DFT results

tetragonal Ta2AgLaO7 in I-4m2, No. 119; GGA-PBEsol; a 3.880 Å; unit-cell parameter c 21.18 Å
Ti in Fm-3m; LDA; N(E) within ~0.2 eV of EF 1.748 states/eV per atom; average Fermi velocity 3.415 10⁵ m/s
(110) zincblende aluminum nitride surface, t_film = 14.0 Å; MEAM (force field); surface energy γ 1.8 J/m²
(0001) ilmenite nickel(II) titanate surface in R-3, No. 148, t_film = 4.6 Å; GGA-PBE; electron affinity (EA) 2.2 eV
ZrNCl, neutral Zr vacancy in a sheet, 24-atom cell; PBE0@PBE; max. atomic spin moment ms 0.178 Bohr magnetons
hexagonal AlGaIn2O6 in P-6m2, No. 187, neutral point defect H_i, 30-atom simulation cell; mBJ; theoretical maximum bandgap in the neighbourhood of the Fermi energy 3.508 eV; theoretical E_gap (HOMO-LUMO) 0.000 eV
monoclinic ordered MoS1.5Se0.5 in Cm, No. 8, 2D form, 2 ML; rev-vdW-DF2 (remark: doubtful); electron affinity (EA) 4.1 eV
trigonal Ga2In2Se3Te in P3m1, No. 156, point defect Sb_Te, sublattice concentration 1/4; PBEsol+D3(BJ) (remark: doubtful); net spin magnetization integrated over the cell 0.182 Bohr magnetons; max. atomic spin moment ms 0.011 Bohr magnetons